- tungsten (111), 4.6 Å thick film: GGA-PBE (remark: doubtful: it includes the strain energy of another functional's geometry) surface energy 3.63 J/m2 [experiment: W (bcc, Im-3m): mean surface energy = 2.8 J/m²]
- ZrCuSiAs [P4/nmm], (100) surface, 5.5 Å film: DFT-LDA (remark: doubtful: it includes the strain energy of another functional's geometry) surface energy 2.16 J/m2
- OsSbSe (010) [P2$_{1}$/c], 9.5 Å thick film: SCAN (remark: doubtful: it includes the strain energy of another functional's geometry) surface energy 1.23 J/m2
- ordered Sn$_{0.5}$Si$_{0.5}$O$_{2}$ (100) [P$\bar{4}$2$_{1}$m], 8.9 Å thick film: DFT-LDA surface energy 1.36 J/m2
- Ti2AgCu [P4mm], (110) surface, 8.9 Å film: r²SCAN+SOC (remark: doubtful: it includes the strain energy of another functional's geometry) surface energy 1.88 J/m2
- α-quartz SiO2 [P3221], (0001) surface, 11.0 Å film: PBE+D3 (remark: doubtful: it includes the strain energy of another functional's geometry) surface energy 2.31 J/m2 [experiment: SiO2 (quartz, P3121): mean surface energy = 0.78 J/m² (powder)]
- Ga2AsSb [Pmc21], (010) surface, 7.3 Å film: vdW-DF-cx (remark: doubtful: it includes the strain energy of another functional's geometry) surface energy 0.55 J/m2
- MgPbSSe [R3m], (11-20) surface, 6.1 Å film: PET-OMat-S (machine-learned potential) surface energy 0.52 J/m2
- SrHg (110) [Pm$\bar{3}$m], 5.7 Å thick film: PET-OMAD-S (machine-learned potential) surface energy 0.44 J/m2
- InBNP [R3m], (11-20) surface, 10.2 Å film: GGA-PBE surface energy 0.80 J/m2
- ordered Ta$_{0.5}$Nb$_{0.5}$C (11$\bar{2}$0) [R$\bar{3}$m], 7.9 Å thick film: PET-OMAD-S (machine-learned potential) surface energy 3.35 J/m2
- CsRbSnF$_{6}$ (11$\bar{2}$0) [P3m1], 12.4 Å thick film: PET-MAD-S 1.6+D3(BJ) (machine-learned potential) surface energy 0.43 J/m2
- α-SnS [Pnma], (010) surface, 10.1 Å film: PET-OMat-S (machine-learned potential) surface energy 0.37 J/m2
- In$_{2}$GaAs$_{3}$ (100) [I$\bar{4}$m2], 4.2 Å thick film: PET-MAD-S 1.6 (machine-learned potential) surface energy 0.49 J/m2
- ordered WGe$_{0.5}$Si$_{1.5}$ (110) [P4mm], 4.6 Å thick film: MACE-MPA-0 (machine-learned potential) surface energy 1.68 J/m2
- Ge$_{2}$SiN$_{4}$ (010) [P2$_{1}$/m], 7.6 Å thick film: MACE-MPA-0+D3(BJ) (machine-learned potential) surface energy 2.34 J/m2